First-principles data

Formula	Symmetry	Case	Theory	Remark	E_surf [J/m²]
Ti-Al compound Ti4Al	#74	(121) slab	PBEsol	-	2.08
AgPtAsS2	Cmc21	(111) surface	r2SCAN	-	0.68
LiAlS2	I-42d	(211) surface	r2SCAN	-	0.82
thulium nickel germanide (TmNi2Ge2)	#139	(105) slab, spin-paired calculation	r2SCAN	-	1.36
A15 Nb3Ir	-	(221) slab	r2SCAN	-	2.93
h-ZrRuP	P-62m	(10-11) surface	r2SCAN	-	2.05
Zr5Sb3Se	#193	(10-11) slab	r2SCAN	-	0.95
Be8Sn7GeAs12P4	#1	(011) slab	r2SCAN	may be polar	0.95
FeSb2Se4	#166	(0001) slab	r2SCAN+rVV10	-	0.15
W-Pt compound W5Pt3	#65	(111) slab	r2SCAN	-	3.10
yttrium bismuth telluride (Y6Bi5Te)	#12	(10-1) slab	r2SCAN+rVV10	-	0.66
Mg16Sn8Ge8BiP31	#1	(201) slab	r2SCAN	-	0.80
Ca2Rh3P3	Immm	(017) surface	r2SCAN	-	1.05
LTT La2NiO4	-	(111) slab	r2SCAN+U	-	1.07
Zn8GaSi7Sb16	#82	(105) slab	r2SCAN	-	0.64
terbium platinum germanide (Tb2Pt9Ge3)	#15	(201) slab	r2SCAN	-	1.55
Ca-Pt-Hg compound Ca3Pt8Hg	#160	(0001) slab	r2SCAN+rVV10	-	1.54
Ti-Fe-Cu compound Ti8FeCu3	#123	(110) slab, spin-paired calculation	r2SCAN	-	2.17
PdGa15Ge4Sb8Te4	#8	(001) slab	r2SCAN+rVV10	-	0.74
Tc-Al compound Tc2Al	#139	(107) slab	r2SCAN	-	2.98
barium tin oxide (BaSnO2)	#14	(010) slab	r2SCAN	-	0.25
Ca-Pd-Ga compound CaPd2Ga	#194	(0001) slab	r2SCAN	-	0.98
Y2Rh2In	Immm	(013) surface	r2SCAN	-	1.30
Ca2CrNbO6	P21/c	(111) surface	r2SCAN	-	1.49
PrMg2Ni7Al2	R-3m	(02-21) surface, no spin	r2SCAN	-	1.55
Li2SrGeSe4	#121	(001) slab	r2SCAN+rVV10	-	0.62
MgIr4B4	P42/n	(120) surface	r2SCAN	perhaps lowered by a distortion	1.56
U2C2Se	#15	(31-1) slab	r2SCAN+rVV10	-	1.18
lanthanum manganese silicide (LaMnSi2)	#63	(010) slab	r2SCAN	-	1.47
Y2Mn3RuGe4	P-4m2	(104) surface	r2SCAN	-	1.31
strontium cobalt ruthenium oxide (SrCoRuO5)	#15	(100) slab	r2SCAN	-	0.84
Ba3Mo2O8	C2/c	(310) surface	r2SCAN	-	0.56